Formula  Symmetry  Case  Method  Bulk modulus [GPa]  expt.
indium nitride  F-43m  -  r2SCAN  139  InN (wurtzite, P63mc): bulk modulus 139 GPa (X-ray)
B1 sodium bromide  -  -  PET-MAD-S 1.6 (machine-learned potential)  22  bulk modulus 19.47 GPa (298 K, isothermal)
Hf2BO  R-3m  -  MACE-MPA-0 (machine-learned potential)  160  -
MnZnSe2  P-6m2  -  MACE-MPA-0 (machine-learned potential)  51  Zn0.5Mn0.5Se (alloy): bulk modulus 55 GPa (ultrasonic)
YScLa2O6  P21/c  -  MACE-MPA-0 (machine-learned potential)  146  -
CoNi3GeSi3  Pm  -  MACE-MPA-0 (machine-learned potential)  165  -
BeSeO4  I-4  on the lattice of BeSO4  r2SCAN  49  -
ScAl3O6  R32  R32 order with 50% unlike pairs  SevenNet-0 (machine-learned potential)  214  -
MnFePtCo5  Pmmm  -  MACE-MPA-0 (machine-learned potential)  180  -
KMgP  P4/nmm  -  PBEsol  33  -
α-chromium  -  -  r2SCAN  285  bulk modulus 162 GPa (bcc, 298 K, from elastic constants)
β-MgPd3  -  -  PBE  130  -
PbBr2  P3m1  -  rVV10  19  -
Fe4Co3Pd  Cmmm  -  PET-OMat-S (machine-learned potential)  169  -
KSrBr3  P4/mbm  -  PBE  17  -
InGaPBi  Cm  -  SevenNet-l3i5 (machine-learned potential)  46  -